Simulation summary

H adsorbed on Si-terminated PtSi(011), axes b < a < c, 1.3 H atoms/nm², most stable site / rev-vdW-DF2 (remark: run without spin, though it may be magnetic) / vibrational frequency of H in the fixed host (lowest of three modes) 521 cm⁻¹ / vibrational frequency of H in the fixed host (middle of three modes) 595 cm⁻¹ / vibrational frequency of H in the fixed host (highest of three modes) 2080 cm⁻¹
H in-diffusion saddle point for the mixed Ni–Si termination of NiSi(111), axes b < a < c, the most weakly bound atom of an adsorbed layer of 10.4 H atoms/nm² (8 per cell), with the others left on the surface, between its most stable site on the surface and that up to 2.15 Å deep / rev-vdW-DF2 / vibrational frequency of H in the fixed host (lower of two modes across the path) 978 cm⁻¹ / vibrational frequency of H in the fixed host (higher of two modes across the path) 1418 cm⁻¹
subsurface hydrogen occupying an interstitial position in Ir(100), areal hydrogen concentration 1.7 nm⁻², lowest-energy configuration with the atom 2.15–4.3 Å below the surface / rev-vdW-DF2 (remark: the real surface reconstructs, unlike this one) / vibrational frequency of H in the fixed host (lowest of three modes) 363 cm⁻¹ / vibrational frequency of H in the fixed host (middle of three modes) 399 cm⁻¹ / vibrational frequency of H in the fixed host (highest of three modes) 433 cm⁻¹
subsurface hydrogen occupying an interstitial position in Ru(10-10), H: 1.4 at./nm², strongest-binding site ≤ 2.15 Å deep / rev-vdW-DF2 / vibrational frequency of H in the fixed host (lowest of three modes) 827 cm⁻¹ / vibrational frequency of H in the fixed host (middle of three modes) 940 cm⁻¹ / vibrational frequency of H in the fixed host (highest of three modes) 1021 cm⁻¹
subsurface H interstitial in CoSi2(110) (Co/Si termination), H: 1.2 at./nm², strongest-binding site ≤ 2.15 Å deep / rev-vdW-DF2 / vibrational frequency of H in the fixed host (lowest of three modes) 647 cm⁻¹ / vibrational frequency of H in the fixed host (middle of three modes) 704 cm⁻¹ / vibrational frequency of H in the fixed host (highest of three modes) 1861 cm⁻¹
an extra H atom in amorphous Ti35Si22N43, in one cell, at the highest saddle of the easiest endless path, with nearby atoms Si 1.63, Si 1.82, N 2.33 Å away / r2SCAN (remark: a learned potential made the glass; no mode is imaginary here, as the unstable one also moves the host) / vibrational frequency of H in the fixed host (lowest of three modes) 555 cm⁻¹ / vibrational frequency of H in the fixed host (middle of three modes) 814 cm⁻¹ / vibrational frequency of H in the fixed host (highest of three modes) 1305 cm⁻¹